Calculated properties

Formula & Symmetry & Case & Theory & Remark & ⁹¹Zr principal hyperfine coupling constant of smallest magnitude [MHz] & Zirconium-91 principal hyperfine coupling (intermediate in magnitude) [MHz] & Largest-magnitude principal value of the ⁹¹Zr hyperfine tensor [MHz] \\
\hline
monoclinic ZrO2 & P21/c & Ir on Zr's site, charge +2, spin 3/2, about C1 symmetry, nucleus: Zr with 7 O at 2.04 to 2.25 Å, 3.23 Å from the atom with the most spin & HSE & hardly checked against measurements for such a metal; the isotropic part is numerically unsure by about 3 MHz; the isotropic part lacks core polarization & -4.47 & -4.86 & -7.77 \\